DFT results

Compound  Space group  Method  Result
Al2 Ni4 Sc3  C2/m  r²SCAN  average Bader charge of Sc 1.52 e; average Bader charge of Ni -1.76 e; average Bader charge of Al 1.25 e
C11H12N2S  P-1  r²SCAN+rVV10  electron band mass 5.80 mₑ
Cd1 Np3 O12 Tl2  C2/m  r²SCAN+U  net spin magnetic moment including spin–orbit interaction 0.95 μB per formula unit
SrCa2YRh  P4/mmm  r²SCAN  V/N 35.1 Å^3/atom